Computed values

[GW (G₀W₀@r2SCAN)] GaAsSSe3 (P1, no. 1), keeping the InAsSSe3 lattice: calculated lowest direct bandgap = 2.497 eV
[HSE] ordered Cd0.25Zn0.75O (R3m, no. 160) (remark: without LO-TO splitting): highest-frequency Γ mode without LO–TO splitting = 591 cm^-1
[r²SCAN] RuW2Ta2 (Fmmm, no. 69): atomic volume = 16.2 Å3/atom
[GGA-PBEsol] Pt2VNb (P4/mmm, no. 123): Debye temperature (elastic) = 414.9 K
[HISS] Ni2NbSi2 (I4/mmm, no. 139): D(E) averaged from about 0.2 eV below to about 0.2 eV above E_F = 0.256 states/eV per atom
[GGA-PBEsol] α-quartz GeO2, +0.8% strain applied along the [1-100] axis: calculated VBM–CBM gap = 3.35 eV [experimental value: unstrained GeO2 (hexagonal, quartz type, P3121): band gap 6.6 eV]
[PET-MAD-S 1.6 (machine-learned potential)] Na3PSe4 (Pmn2_1, no. 31): atomic volume = 29.8 Å3/atom
[LDA] AlW4B (I422, no. 97) (remark: doubtful: it includes the strain energy of another functional's geometry): formation energy referenced to the I4/mcm phases of W2B and W2Al = 109.0 meV/atom
[HSE] Co2TaSi2 (Fmmm): D(E) averaged from about 0.4 eV below to about 0.4 eV above E_F = 0.298 states/eV per atom, ω_max(Γ) of the simulation cell = 577.1 cm^-1
[r²SCAN] PtSi2 (Fm-3m), on the lattice of NiSi2: mean nearest-neighbour (NN) spacing = 2.331 Å, average nearest-neighbor distance at the 8-coordinate Pt site = 2.331 Å
[MN12-L] Ti4IrPt3Ge4 (P-43m): D(E) averaged from about 0.4 eV below to about 0.4 eV above E_F = 0.682 states/eV per atom
[PET-OMAD-S+D3(BJ) (machine-learned potential)] NaTlS (P4/nmm, no. 129): formation enthalpy = -0.72 eV per atom
[HSE] NiIrMo2 (Pmm2, no. 25): formation enthalpy = -0.11 eV per atom
[WC] ZrTaCN (P6_3mc, no. 186): D(E) averaged from about 0.2 eV below to about 0.2 eV above E_F = 0.260 states/eV per atom
[MS-B86bl] SrCaAuGa (R3m): calculated VBM–CBM gap = 0.00 eV
[GGA-PBEsol] MgCd5S4Te2 (Pmm2, no. 25): formation enthalpy = -0.63 eV per atom